DFT (r2SCAN) predicts that CdCu2GeSeS3 (Cm) has a formation energy of -0.5 eV/atom. r2SCAN+rVV10 gives Sn3Te4 (R-3m) a formation energy of -0.3 eV/atom.